DFT results

Cs3OCl (space group R-3); hybrid DFT (HSE06); calculated band gap: 2.40 eV
Li3AgTe4F20 (space group I-4); DD-r2SCANH with spin-orbit coupling; calculated band gap: 8.32 eV
alpha-Na3SbS4; hybrid DFT (HSE06); calculated band gap: 3.12 eV
TlAgS (space group Pnma); HSE06 with spin-orbit coupling; calculated band gap: 1.29 eV